Task: estimate the rMS-RPBEl result for a neutral missing Ge atom (VGe) in monoclinic Ti4Si3Ge [P2/m] (32-site supercell).
Answer: electronic density of states near the Fermi level (within about 0.4 eV) 0.630 states/eV per atom